Calculated properties

Compound  Space group  Case  Method  Remark  Result
Ta3SnC4  Pm  -  DFT (LDA)  -  density of states within about 0.2 eV of the Fermi level 0.480 states/eV per atom
Mg2B3  #12  lattice fixed to that of Mg2C3  DFT (LDA)  doubtful: a control may not isolate what it is meant to, or may not be quite as described  density of states within about 0.2 eV of the Fermi level 0.225 states/eV per atom
SnHfS2Se2  #12  -  DFT (LDA)  -  density of states within about 0.2 eV of the Fermi level 0.227 states/eV per atom
Ru2Co5Ni  #139  -  BEEF-vdW  -  density of states within about 0.2 eV of the Fermi level 1.418 states/eV per atom; spin polarisation near the Fermi level -24.16 %; largest spin moment on one atom 1.647 μB
Ag5Au2SnSb  #44  -  DFT (LDA)  -  density of states within about 0.2 eV of the Fermi level 0.270 states/eV per atom
VCo2  Immm  on the lattice of VPt2  WC  doubtful  density of states within about 0.2 eV of the Fermi level 1.689 states/eV per atom; mean Fermi velocity 2.105 10⁵ m/s; spin polarisation near the Fermi level -42.07 %; largest spin moment on one atom 1.457 μB
Zr2TiBi  Cmcm  -  WC  -  density of states within about 0.2 eV of the Fermi level 1.095 states/eV per atom
ZrNi2Si2  #139  (100)-plane biaxial strain: +1%  r²SCAN+SOC  -  density of states within about 0.2 eV of the Fermi level 0.569 states/eV per atom
LaNi2AsN  #63  [001], [010] shear strain component = +4.5%  DFT-PBEsol  -  density of states within about 0.2 eV of the Fermi level 0.701 states/eV per atom; energy relative to the unstrained cell 6.798 meV/atom; shear stress 3.379 GPa
Hf3NbCN3  #38  -  DFT-r2SCAN  -  density of states within about 0.2 eV of the Fermi level 0.290 states/eV per atom; shear modulus (Hill average) 175.2 GPa; Young's modulus (Hill average) 433.8 GPa; transverse speed of sound in a polycrystal 3.790 km/s; elastic Debye temperature 552.4 K
TiVFeCo  #216  (001)-plane biaxial strain: +1.6%, cell clamped out of plane  DFT-r2SCAN  doubtful  density of states within about 0.2 eV of the Fermi level 0.748 states/eV per atom; mean Fermi velocity 2.777 10⁵ m/s; spin polarisation near the Fermi level 52.21 %; largest spin moment on one atom 1.847 μB; energy relative to the unstrained cell 6.556 meV/atom; mean in-plane stress, positive in tension 5.061 GPa
LaIr2Zn2  I4/mmm  +1.8% shear strain between [100] and [001]  PBEsol+SOC  -  density of states within about 0.2 eV of the Fermi level 0.499 states/eV per atom
HgCd2SnS4  #65  -  DFT (LDA)  -  density of states within about 0.2 eV of the Fermi level 0.232 states/eV per atom
Ag2Sn5  #12  -  DFT-r2SCAN  -  density of states within about 0.2 eV of the Fermi level 0.438 states/eV per atom
WGe2  I4/mmm  +2.4% biaxial strain in the (001) plane  optB88-vdW  -  density of states within about 0.2 eV of the Fermi level 0.328 states/eV per atom; mean Fermi velocity 4.008 10⁵ m/s; energy relative to the unstrained cell 19.00 meV/atom; mean in-plane stress, positive in tension 7.557 GPa
Sc4NiAu2Ga  #166  -  r²SCAN+rVV10  -  density of states within about 0.2 eV of the Fermi level 0.600 states/eV per atom